Computed values

At the DD-PBE0 on HSE06 geometries level, Si on C's site next to Ti on Si's site in 4H-SiC (space group P63mc) (4H polytype, charge -1, spin 1/2, on the quasi-cubic site of C and the quasi-cubic site of Si, about Cs symmetry, nucleus: C with 4 Si at 1.87 to 1.89 Å, 3.99 Å from the atom with the most spin, mean of 2 alike) shows a carbon-13 contact hyperfine coupling of 25.0 MHz, a dipolar ¹³C hyperfine coupling constant T (A∥ = a_iso + 2T) of 1.05 MHz and an atomic spin population (Voronoi partitioning) of 0.013 electrons.
According to PBEsol on HSE06 geometries, C_i–As_C in diamond (carbon) (charge 0, spin 1/2, about Cs symmetry, nucleus: C with 4 C at 1.45 to 1.59 Å, 2.27 Å from the atom with the most spin, mean of 2 alike) (remark: its atoms moved far from the named sites) has a carbon-13 contact hyperfine coupling of 27.9 MHz, a dipolar ¹³C hyperfine coupling constant T (A∥ = a_iso + 2T) of 3.34 MHz and an atomic spin population (Voronoi partitioning) of 0.028 electrons.